formula  symmetry  system  theory  remark  density of states within about 0.2 eV of the Fermi energy [states/eV per atom]
Zn3Zr(0001) surface  P6_3/mmc  4.3 Å film  HISS  doubtful  0.595